Formula	Space group	Case	Theory	Shear modulus μ [GPa]	Young's modulus (Y) [GPa]
monoclinic OsSbTe	P21/c, #14	-	r2SCAN+rVV10	89	218
monoclinic Mo4MgO8	C2, #5	-	r2SCAN+U	33	90
LaScSb	I4/mmm	no spin	r2SCAN+rVV10	35.3	90.3
monoclinic VTi3Li2N6	C2/m, #12	-	r²SCAN	173	407
orthorhombic MoV	Imma, #74	-	r²SCAN	79	214
Cu3NiSi4O12	P2/m	-	r2SCAN+U	33	80
trigonal AlMnSiPS3	P3m1, #156	-	r2SCAN+rVV10	27	68
Mg2SnGeP4	I-4	-	r²SCAN	32	83
kagome SnFe	P6/mmm, #191	-	r²SCAN	53	134
monoclinic VZrNd2O6	P21/c, #14	-	r²SCAN	74	193
monoclinic Ni3Cu2O5	C2/m, #12	-	r2SCAN+U	77	202
cubic Bi4Zn3Yb3	I-43d, #220	-	r²SCAN	26	66
orthorhombic SiOF2	Ama2, #40	-	r²SCAN	13	32
Cr3Be3C	Fd-3m	-	r²SCAN	156	354
rhombohedral CrMn3Se6	R-3, #148	-	r²SCAN	26	67
trigonal SiAs4Te7	P-3m1, #164	-	r2SCAN+rVV10	27	65